Computed values

Crystal & Case & Method & Remark & Log10 of the reaction probability per collision from the gas (300 °C, if the layer doesn't block it) \\
\hline
HCOOH* → CHOH* + O* on EtCp-precovered Ru(0001) (1.3 EtCp/nm²) & supercell area of 1.59 nm² & harmonic transition-state theory on RPBE//rev-vdW-DF2 & any barrier to entering the layer is left out & -12.5 \\
elementary step Al(CH$_{3}$)$_{3}$* → Al(CH$_{3}$)$_{2}$* + CH$_{3}$* on Mo(110) at an F precoverage of 10.7 nm⁻² & supercell area of 1.12 nm² & harmonic transition-state theory on rev-vdW-DF2 & this method missed its lab check on clean surfaces' barriers; the layer has a lower arrangement that the search missed; the saddle has no imaginary mode on a rigid slab; the layer rearranges into a higher form than its reference, and a lower one may exist; may be too fast, as any rise to the separated fragments isn't counted & 0.0 \\
the reaction RhCl(CO)2* → RhCl(CO)* + CO* on Rh(111) precovered with 6.0 Cl per nm² & 1.01 nm² cell & harmonic transition-state theory on rev-vdW-DF2 & this method missed its lab check on clean surfaces' barriers; any barrier to entering the layer is left out; may be too fast, as any rise to the separated fragments isn't counted & 0.0 \\